Simulation summary

Compound & Symmetry & Case & measured & Functional & Remark & Result \\
\hline
Sr$_2$TiSnO$_6$ & No. 87 & - & - & r2SCAN & - & static dielectric constant 28.9 \\
SnPb5Si2 & I-4 & - & - & PBEsol & - & volume 34.2 Å³/atom \\
KCdAs & No. 129 & - & - & r2SCAN & - & formation energy -0.56 eV/atom \\
Be$_4$Br$_6$ICl & No. 1 & - & - & HSE06+D3 & - & mean distance from Cl to its 2 nearest neighbours 2.020 Å \\
Rb$_2$K$_3$AgO$_2$Te & No. 25 & (100) biaxial strain, ε = +1% & - & MACE-MPA-0 (machine-learned potential) & - & volume 33.0 Å³/atom \\
PdNi$_4$AlP & No. 123 & - & - & HISS & - & density of states within about 0.2 eV of the Fermi level 0.110 states/eV per atom \\
lithium bifluoride (LiHF$_2$) & No. 166 & - & - & PBEsol & - & volume 8.5 Å³/atom \\
Sr2ZnSi3 & Cm & - & - & PBEsol & - & formation energy -0.35 eV/atom \\
BeZn$_4$SeTe$_4$ & No. 160 & - & - & PBEsol & - & bulk modulus 54 GPa \\
Cs$_2$Li$_4$AsSb & No. 25 & - & - & MACE-MPA-0 (machine-learned potential) & - & formation energy -0.57 eV/atom \\
CoCuAl$_2$ & No. 26 & - & - & HSE06 & - & volume 12.3 Å³/atom \\
LaNi$_2$Ga & No. 166 & - & - & PET-OMat-S (machine-learned potential) & - & formation energy -0.52 eV/atom \\
Sc2TiN3 & I4/mmm & - & - & SevenNet-l3i5 (machine-learned potential) & without LO-TO splitting & highest zone-center phonon frequency 593 cm-1 \\
Bi2O2Se & I4/mmm & - & - & HSE06 & - & calculated band gap 1.15 eV \\
BaPdGa$_3$ & No. 107 & - & - & PBEsol & - & elastic constant C33 104.8 GPa; elastic constant C44 36.85 GPa; Drude plasma energy (mean over directions) 5.185 eV; Drude plasma energy (in the basal plane) 5.578 eV; Drude plasma energy (along c) 4.292 eV; resistivity times mean free path, ρλ (mean over directions) 12.97 10⁻¹⁶ Ω m² \\
Ta$_5$Ru$_3$ & No. 123 & - & - & PBEsol & without LO-TO splitting & highest zone-center phonon frequency 195 cm-1 \\
RbKLiAs & No. 11 & - & - & PBEsol & - & shear modulus (Hill average) 8.54 GPa; Young's modulus (Hill average) 21.86 GPa; Poisson's ratio (Hill average) 0.280; longitudinal speed of sound in a polycrystal 3.187 km/s; transverse speed of sound in a polycrystal 1.763 km/s \\
RbAlC$_2$O$_6$ & No. 148 & - & - & optB86b-vdW & - & formation energy -2.10 eV/atom \\
YTeF & No. 186 & keeping the YSeF lattice & - & WC & - & calculated band gap 1.50 eV \\
InGa$_3$As$_4$ & No. 25 & - & In0.25Ga0.75As (alloy, F-43m): band gap = 1.18 eV (film, strained on GaAs, optical measurement) & HSE06 & - & calculated band gap 0.97 eV \\
In$_2$Al$_2$NSb$_3$ & No. 156 & - & - & HSEsol & - & density of states within about 0.2 eV of the Fermi level 0.103 states/eV per atom \\
Hf$_4$PtZn & No. 123 & - & - & PBEsol & - & calculated band gap 0.00 eV \\
TiPt$_6$Pd & No. 123 & (001) biaxial strain, ε = +2% & - & HSE06 & - & calculated band gap 0.00 eV \\
CaAg$_2$Ge$_2$ & No. 139 & - & - & WC & without LO-TO splitting & highest zone-center phonon frequency 273 cm-1 \\